Calculated properties

## Ba5CaSi2O10 (C2)
r2SCAN results
E_form: -3.13 eV atom⁻¹

## TlZrSe2 (thallium zirconium selenide) (P63/mmc), non-spin-polarized
r2SCAN results
E_form: -1.13 eV atom⁻¹

## FeVO3 (Cc)
r2SCAN+U results
E_form: -2.04 eV atom⁻¹

## germanium dioxide (GeO2) (P41212)
r2SCAN+rVV10 results
E_form: -1.78 eV atom⁻¹
lab value: GeO2 (quartz type, P3121): formation enthalpy = -131.7 kcal/mol

## La3LuS6 (lanthanum lutetium sulfide) (P21/c), non-spin-polarized
r2SCAN results
E_form: -2.42 eV atom⁻¹

## Ag4IrO4 (I422)
r2SCAN results
E_form: -0.27 eV atom⁻¹

## Ba5Te3I4 (C2/m)
r2SCAN results
E_form: -2.04 eV atom⁻¹

## K7Gd4Cu4Mo8O40 (P1)
r2SCAN results
E_form: -2.21 eV atom⁻¹

## ZnHfF6 (zinc hafnium fluoride) (P42/m)
r2SCAN results
E_form: -3.48 eV atom⁻¹

## Y2AgAu4In (R-3m)
r2SCAN results
E_form: -0.70 eV atom⁻¹

## TaNI2 (Imm2)
r2SCAN+rVV10 results
E_form: -0.42 eV atom⁻¹

## lanthanum phosphide (LaP) (P63/mmc), non-spin-polarized
PBE results
E_form: -1.38 eV atom⁻¹
lab value: LaP (NaCl type, Fm-3m): formation enthalpy = -72.2 kcal/mol

## LiSc2Si2 (P4/mbm)
r2SCAN results
E_form: -0.65 eV atom⁻¹

## CsKSn2Bi2 intermetallic (P3m1)
HSE06 results
E_form: -0.30 eV atom⁻¹

## Mn5GeTe3 (P4/nmm)
r2SCAN+rVV10 results
E_form: -0.42 eV atom⁻¹

## Zr6Rh2Ag (I4/mcm)
r2SCAN results
E_form: -0.38 eV atom⁻¹

## MnBO3 (Pnma)
r2SCAN+U results
E_form: -2.29 eV atom⁻¹

## wurtzite HgTe (P63mc)
r2SCAN+rVV10 results
E_form: -0.15 eV atom⁻¹
lab value: HgTe (F-43m): formation enthalpy = -33.89 kJ/mol, or -0.1756 eV/atom

## Sr2(HSO4)2(SO4) (C2/c)
r2SCAN+rVV10 results
E_form: -2.00 eV atom⁻¹

## K2Ag4Se3 (C2/m)
r2SCAN results
E_form: -0.63 eV atom⁻¹

## AgCuF5 (silver copper fluoride) (C2/c)
r2SCAN results
E_form: -1.53 eV atom⁻¹

## lead bromochloride (PbBrCl) (Pnma)
HSEsol results
E_form: -1.12 eV atom⁻¹

## PbCuF4 (lead copper fluoride) (P4/mbm)
r2SCAN+rVV10 results
E_form: -2.21 eV atom⁻¹

## MnPd2O4 (manganese palladium oxide) (I41/amd)
r2SCAN+U results
E_form: -0.94 eV atom⁻¹

## HgCdBi2 intermetallic (P212121)
r2SCAN results
E_form: 0.05 eV atom⁻¹

## LiEuF3 (lithium europium fluoride) (Pm-3m)
r2SCAN results
E_form: -3.69 eV atom⁻¹

## Sc3Ni2Si3 (scandium nickel silicide) (Cmcm)
r2SCAN results
E_form: -0.90 eV atom⁻¹

## manganese(II) fluoride (MnF2) (I4/m)
r2SCAN+U results
E_form: -2.90 eV atom⁻¹
lab value: MnF2 (P42/mnm): formation enthalpy = -190 kcal/mol (298 K)

## RbNaAu2Te2 (rubidium sodium gold telluride) (Pmma)
r2SCAN+rVV10 results
E_form: -0.65 eV atom⁻¹

## CuMnF5 (copper manganese fluoride) (C2/c)
r2SCAN results
E_form: -2.38 eV atom⁻¹

## Cs2SiAs2 (Ibam)
PBE results
E_form: -0.48 eV atom⁻¹

## niobium tetraiodide (NbI4) (Cc)
r2SCAN+rVV10 results
E_form: -0.53 eV atom⁻¹
lab value: NbI4 (Cmc21): formation enthalpy = -260 kJ/mol, or -0.539 eV/atom